{"formula": "beta-quartz O2Si", "case": "at 5 GPa", "xc": "PBEsol", "theoretical bandgap energy [eV]": 5.62, "measured": "O2Si (hexagonal, P3121) at ambient pressure: band gap 8.9 eV (direct)"}